Computed values

| Crystal | Case | Theory | Remark | Result |
|---|---|---|---|---|
| amorphous In-Ga-Zn-O (In:Ga:Zn = 2:3:1) | Ga atom (bonded to 4 O; 3.65 Å from the defect) at an O vacancy (charge +2; the missing O was bonded to 2 Ga and 1 Zn; nearest metals Zn at 2.2 Å, In at 2.5 Å, Ga at 2.7 Å, Ga at 3.0 Å and Zn at 3.2 Å) | HSE06 on r²SCAN geometries | such values missed their lab check; a learned potential made the glass | ⁷¹Ga quadrupole coupling C_Q (eQV_zz/h) 5.7 MHz |
| amorphous In-Ga-Zn-O (In:Ga:Zn = 1:4:1) | Ga atom (neighbours O at 1.89, 1.93, 1.95, 2.01 and 2.28 Å; H at 1.77 Å; nearest metal Ga at 2.97 Å; 1.77 Å from the defect) at interstitial H (charge -1; as H on metal; nearest metals Ga at 1.8 Å, In at 1.9 Å, Ga at 2.2 Å, Ga at 3.2 Å and Ga at 3.3 Å) | r2SCAN meta-GGA | such values missed their lab check; a learned potential made the glass; usually not the lowest form at this charge; includes a lasting rearrangement of the glass | ⁷¹Ga quadrupole coupling C_Q (eQV_zz/h) 16.7 MHz; EFG tensor asymmetry 0.45 |
| amorphous Ga-Zn-O with Ga:Zn = 2:1 | Ga atom (bonded to 4 O at 1.79 to 1.88 Å) (the higher in coupling of 2 such), quenched, defect-free, sample ID 4 | r²SCAN with semicore states | such values missed their lab check; a learned potential made the glass | ⁷¹Ga quadrupole coupling C_Q (eQV_zz/h) -16.5 MHz |
| amorphous Ga-Zn-O with Ga:Zn = 5:1 | Ga atom (bonded to 5 O; to 4 O without the defect; 2.60 Å from the defect) at interstitial H (charge -1; as a hydroxyl; nearest metals Ga at 2.4 Å, Ga at 2.5 Å, Ga at 2.6 Å, Ga at 2.6 Å and Ga at 2.9 Å) | LAK on r²SCAN geometries | such values missed their lab check; a learned potential made the glass; metals trap two of the electrons; includes a lasting rearrangement of the glass | ⁷¹Ga quadrupole coupling C_Q (eQV_zz/h) 24.6 MHz |
| amorphous In-Ga-Zn-O (In:Ga:Zn = 1:2:1) | Ga atom (with a share of the trapped electrons; neighbours O at 1.85, 1.87 and 1.87 Å; nearest metal Zn at 2.48 Å; 1.28 Å from the defect) at an O vacancy (charge 0; the missing O was bonded to 2 Ga and 2 Zn; nearest metals Ga at 1.3 Å, Zn at 1.8 Å, Zn at 2.0 Å, Ga at 2.4 Å and Ga at 3.2 Å) | r2SCAN meta-GGA | such values missed their lab check; a learned potential made the glass; includes a lasting rearrangement of the glass | ⁷¹Ga quadrupole coupling C_Q (eQV_zz/h) 13.5 MHz; EFG tensor asymmetry 0.33 |
| amorphous In-Ga-Zn-O (In:Ga:Zn = 1:3:6) | Ga atom (bonded to 5 O; 3.68 Å from the defect) at an O vacancy holding one H (charge +1; as H on metal; the missing O was bonded to 3 In and 1 Zn; nearest metals In at 2.2 Å, In at 2.5 Å, Zn at 2.5 Å, In at 2.5 Å and In at 3.0 Å) | HSE06 on r²SCAN geometries | such values missed their lab check; a learned potential made the glass | ⁷¹Ga quadrupole coupling C_Q (eQV_zz/h) -26.5 MHz |
| amorphous In-Ga-O with In:Ga = 1:1 | Ga atom (bonded to 4 O; 3.31 Å from the defect) at interstitial H (charge -1; as H on metal; nearest metals Ga at 1.8 Å, In at 2.1 Å, In at 2.3 Å, In at 3.0 Å and Ga at 3.3 Å) | LAK on r²SCAN geometries | such values missed their lab check; a learned potential made the glass; usually not the lowest form at this charge | ⁷¹Ga quadrupole coupling C_Q (eQV_zz/h) 17.8 MHz |
| amorphous In-Ga-Zn-O (In:Ga:Zn = 3:2:1) | Ga atom (bonded to 5 O; 2.99 Å from the defect) at interstitial H (charge -1; as H on metal; nearest metals In at 1.8 Å, In at 1.9 Å, Ga at 2.9 Å, Ga at 3.0 Å and Ga at 3.1 Å) | LAK on r²SCAN geometries | such values missed their lab check; a learned potential made the glass; usually not the lowest form at this charge; includes a lasting rearrangement of the glass | ⁷¹Ga quadrupole coupling C_Q (eQV_zz/h) -23.0 MHz |
| amorphous In-Ga-Zn-O (In:Ga:Zn = 2:1:3) | Ga atom (with a share of the trapped electrons; neighbours O at 1.83, 1.94 and 1.98 Å; nearest metal In at 2.70 Å; 3.02 Å from the defect) at an O vacancy holding one H (charge -1; as H on metal; the missing O was bonded to 2 In, 1 Ga and 1 Zn; nearest metals In at 2.0 Å, In at 2.2 Å, Zn at 2.5 Å, Ga at 3.0 Å and Zn at 3.1 Å) | LAK on r²SCAN geometries | such values missed their lab check; a learned potential made the glass; metals trap two of the electrons, and in HSE06 such forms are almost never as stable as charge +1 | ⁷¹Ga quadrupole coupling C_Q (eQV_zz/h) 26.6 MHz; EFG tensor asymmetry 0.76 |
| amorphous Ga-Zn-O with Ga:Zn = 1:1 | Ga atom (bonded to 4 O; 3.39 Å from the defect) at an O vacancy holding two H (charge +2; as one H on metal and a hydroxyl; the missing O was bonded to 2 Ga and 1 Zn; nearest metals Ga at 1.8 Å, Zn at 2.2 Å, Ga at 2.9 Å, Zn at 3.1 Å and Ga at 3.2 Å) | LAK on r²SCAN geometries | such values missed their lab check; a learned potential made the glass | ⁷¹Ga quadrupole coupling C_Q (eQV_zz/h) -19.1 MHz |
| amorphous In-Ga-Zn-O (In:Ga:Zn = 3:1:2) | Ga atom (bonded to 4 O; 3.38 Å from the defect) at interstitial H (charge -1; as a hydroxyl; nearest metals Zn at 2.4 Å, Zn at 2.5 Å, Ga at 2.9 Å, Ga at 3.2 Å and In at 3.3 Å) | LAK on r²SCAN geometries | such values missed their lab check; a learned potential made the glass; it may ionize in a larger cell; metals trap two of the electrons, and in HSE06 such forms are almost never as stable as charge +1; includes a lasting rearrangement of the glass | ⁷¹Ga quadrupole coupling C_Q (eQV_zz/h) 14.3 MHz |
| amorphous In-Ga-O with In:Ga = 1:2 | Ga atom (bonded to 5 O at 1.89 to 1.99 Å), quenched, defect-free, sample ID 6 | r²SCAN with semicore states | such values missed their lab check; a learned potential made the glass; the sign means little, as η is near 1 | ⁷¹Ga quadrupole coupling C_Q (eQV_zz/h) 12.2 MHz |